Simulation summary

[r²SCAN+rVV10] low-cristobalite SiO2(101) (single-silanol coverage: 4.9 nm⁻²), band of the bend of CH bonded to two C and O (2 modes per cell) at the reacting site after the step O-HfCl3* + iPrOH → O-HfCl2(OiPr)* + HCl (earlier: HfCl4 binds at O-H and loses Cl as HCl), 1.6 nm² cell (remark: not checked against measurements; the product may have lower forms): infrared intensity per cell for polarization perpendicular to the surface = 0.7 km/mol